Calculations on MoH (Fm-3m, #225) with DFT (PBE) yield a formation energy from the elements of 0.04 eV/atom.
Calculations on Y2RuH6 (Fm-3m) with DFT (PBEsol) yield a formation energy from the elements of -0.60 eV/atom.
Calculations on HgPd2Te3 (P-3m1) with r2SCAN+rVV10 yield a formation energy from the elements of -0.34 eV/atom.
Calculations on PbCaO3 (Ima2, #46) with r2SCAN meta-GGA yield a formation energy from the elements of -1.91 eV/atom.
With r2SCAN+rVV10, we obtain for ZnCu2Ti (Fm-3m, #225) a formation energy from the elements of -0.19 eV/atom.
With DFT (PBEsol), we obtain for La2I (P-3m1) a formation energy from the elements of -0.59 eV/atom.
Calculations on Al2Ga2Li (I4/mmm, #139) with r2SCAN meta-GGA yield a formation energy from the elements of -0.10 eV/atom.
With r2SCAN meta-GGA, we obtain for K2MgF4 (I4/mmm) a formation energy from the elements of -3.40 eV/atom.
As measured, ZnSe (α, F-43m) has a formation enthalpy of -164.5 kJ/mol (298.15 K, vapour pressure). Calculations on ZnSe (P4/nmm, #129) with HSE06+D3 yield a formation energy from the elements of -0.64 eV/atom.
With r2SCAN+rVV10, we obtain for AgAlSn2P4 (I-4) a formation energy from the elements of -0.19 eV/atom.
Experimentally, SrB6 (Pm-3m) has a formation enthalpy of -50.4 kcal/mol (298 K). With r2SCAN meta-GGA, we obtain for SrB6 (Pm-3m, #221) a formation energy from the elements of -0.53 eV/atom.
Calculations on ZrNSe (P-3m1) with r2SCAN+rVV10 yield a formation energy from the elements of -1.43 eV/atom.